When a C atom (bonded to 3 H and C; one of 2 alike) of intact adsorbed AlMe2(OiPr) on α-quartz SiO2(0001) with 9.7 geminal silanols per nm² (coverage 0.70 per nm²) is calculated with PBEsol ΔSCF on r2SCAN+rVV10 geometries (remark: not checked against measurements), the chemical shift of the C 1s binding energy against C with 3 H and one C as neighbours in the free AlMe2(OiPr) molecule is -0.51 eV.